the Bethe-Salpeter equation (on r2SCAN's bands, from G0W0's gap) gives Mg$_{3}$CdTa$_{2}$O$_{9}$ in P3c1 (gap: G0W0) a calculated photon energy of the first bright exciton (counted from G0W0's gap) of 5.78 eV. HSE06 predicts that K$_{2}$Pb$_{2}$O$_{3}$ in R32 has an energy of formation of -1.20 eV/atom. r2SCAN+rVV10 predicts that K$_{3}$H in P-3m1 has a volume of 45.0 Å³/atom. r2SCAN predicts that Ru$_{2}$OsIr$_{3}$Be$_{2}$ in P4/mmm has an energy of formation of -0.26 eV/atom. r2SCAN+D4 gives UOBr$_{4}$ in I4/m a volume of 31.2 Å³/atom. HSE06 predicts that Rb$_{2}$TeI$_{2}$Cl$_{4}$ in I4/m has a calculated least direct gap of 2.80 eV. r2SCAN predicts that YbCu$_{2}$Ge$_{2}$ in I4/mmm has a phonon-limited resistivity at 300 K along the best direction in r2SCAN of 7.85 μΩ cm, a ratio of the highest to the lowest resistivity by direction in r2SCAN of 1.47, a phonon-limited resistivity at 77 K by Ziman's formula in r2SCAN of 1.78 μΩ cm, a rise of the phonon-limited resistivity with temperature at 300 K in r2SCAN of 0.356 % per K, a Drude lifetime of the electrons at 300 K of 20.3 fs and a plasma energy in r2SCAN of 4.91 eV. r2SCAN+rVV10 with independent particles and G0W0's gap, at long wavelengths predicts that CaLa$_{2}$GeI$_{4}$ in P-3m1 (gap: G0W0, wavelength: 1064, thickness: 500) has a long-wave refractive index by independent particles of 2.81 and a long-wave birefringence by independent particles of 0.475. r2SCAN+rVV10 predicts that CaBiI in P2$_{1}$/m has a density of 6.41 g/cm³, a cohesive energy of 3.27 eV/atom and a states at Fermi level of 0.082 per eV per atom. r2SCAN+rVV10 gives ZrCuSi in Pnma a volume of 15.3 Å³/atom. HSE06 gives BaCa$_{2}$Bi$_{2}$ in Cmc2$_{1}$ a calculated band gap of 0.64 eV. r2SCAN+rVV10, from the Fermi surface gives SrCaCu$_{4}$Ga$_{2}$ in R-3m a mean plasma frequency of 5.83 eV. HSE06 gives Ba2SeS in R-3m a volume of 34.6 Å³/atom. HSE06 gives Li$_{2}$BiSbO$_{6}$ in C2 a calculated least direct gap of 3.27 eV. PBEsol, at 300 K with vibrations predicts that HgPb5Bi2 in Pmmm has a volume at 300 K with vibrations by PBEsol of 30.25 Å³ per atom. scattering in proportion to the density of states in r2SCAN with spin-orbit coupling gives Na$_{2}$AgBi in Cmcm (temperature: 600, doping: 19) a Seebeck coefficient with 10¹⁹ electrons per cm³ at 600 K, with scattering in proportion to the density of states of -197 μV/K and a Seebeck coefficient with 10¹⁹ holes per cm³ at 600 K, with scattering in proportion to the density of states of 321 μV/K. r2SCAN+rVV10 predicts that CsCuC$_{2}$ in P4$_{2}$/mmc has an energy of formation of 0.25 eV/atom. Boltzmann equation in r2SCAN+U predicts that delafossite AgCoO2 in R-3m (temperature: 300) has a mean lattice thermal conductivity at 300 K by the Boltzmann equation in r2SCAN+U of 79.05 W/(m K). an independent-particle absorption spectrum (r2SCAN, shifted to HSE06's gap) predicts that Li$_{4}$SrAs$_{2}$ in R-3m has an electronic permittivity by independent particles of 7.27, a spread of the onset of absorption between polarisations of 0.16 eV and a calculated height of the onset of absorption above the band gap of 0.94 eV. r2SCAN+rVV10 gives MgGa$_{2}$Te$_{2}$S$_{2}$ in R-3m an energy above competing phases of -5 meV/atom. r2SCAN+rVV10 gives Rb$_{2}$NaAs in P6$_{3}$/mmc an energy of formation of -0.48 eV/atom. r2SCAN gives NiSi$_{5}$P$_{3}$ in F222 a net moment of 0.00 μB/atom. PBE gives Zr2IrCu in Fm-3m a volume of 17.8 Å³/atom. r2SCAN+rVV10 gives Zr5Ti9S28 in P2/m a static permittivity of 68.5. PBEsol gives MgZrSi in Pnma a calculated band gap of 0.00 eV. r2SCAN predicts that Ba$_{2}$Rh$_{3}$Ir in R-3m has a mean absorption of a small sphere in water from 700 to 1350 nm of 5.2 μm² per μm³ and a mean absorption of a small sphere in water from 400 to 700 nm of 19.1 μm² per μm³. PBE0 predicts that ScAlCO in R-3m has an energy of formation of -1.85 eV/atom. r2SCAN predicts that orthorhombic NaTaO$_{3}$ in Pnma has an electronic permittivity of 4.75, a lowest optical vibration at Γ of 56 cm⁻¹, a highest vibration at Γ, with the longitudinal shift of 948 cm⁻¹ and a mean frequency of the polar vibrations of 73 cm⁻¹. r2SCAN+rVV10, from the optical spectrum predicts that AcTe$_{2}$ in P4/nmm has a plasma energy of the free electrons of 4.66 eV. r2SCAN gives TiNbMo in I4mm a density of 7.84 g/cm³, an energy above competing phases of 38 meV/atom, a cohesive energy of 5.64 eV/atom and a states at Fermi level of 1.35 per eV per atom. r2SCAN+rVV10 gives TlSnCl$_{3}$ in Cmc2$_{1}$ a calculated band gap of 2.46 eV. Measurements on NbO2 (I41/a) find a formation enthalpy of -796.6 kJ/mol (298 K). r2SCAN predicts that alpha-NbO$_{2}$ has an energy of formation of -2.79 eV/atom.